- α-cristobalite SiO2(101) slab with 4.9 single Si–OH groups per square nanometer of surface, reaction O-GaMe2* + H → O-GaMe(CH2)* + H2 (hydrogen abstraction by a radical; following O-H* + GaMe3 → O-GaMe2* + CH4; the grafted Ga is bonded to one O and one OH of the surface), computational cell spanning 1.63 nm^2: rev-vdW-DF2//r²SCAN+rVV10 (remark: not checked against measurements; no other adsorption site was searched) reactant Ead (negative for exothermic adsorption) -0.02 eV